DFT results

- TaTi4W5 in P4/mmm: r2SCAN V/N 16.1 Å3/atom
- Ti$_2$Ta in Fd$\bar{3}$m: PBEsol V/N 16.8 Å3/atom